Simulation summary

## NbW2Au3 [P4/mmm]
vdW-DF3-opt2 results
E_f: 0.23 eV atom⁻¹

## Sn3Si11 [R3m]
HSE06 results
remark: doubtful: it includes the strain energy of another functional's geometry
E_f: 0.13 eV atom⁻¹